Computed values

restructured a-Si3N4 with NH2 and NH groups after adsorption of 5.2 HCl molecules per nm², 1.16 nm² cell
functional: r2SCAN+rVV10
remark: a rebuilt layer, which a real surface needn't reach; from a provisional projection; one patch of a glass that a learned potential made
⟨ICOHP⟩ of H–N bonds, added H bound to 1 N: -8.48 eV
mean BO(H–N) by ICOBI, added H bonded to 1 N: 0.80